Compound	Space group	System	Functional	Substitution energy [eV]
ordered Ta₀.₇₅Nb₀.₂₅C	Pm3̄m, cubic	W at the Nb position, 1 of 4 replaced	PBE	1.57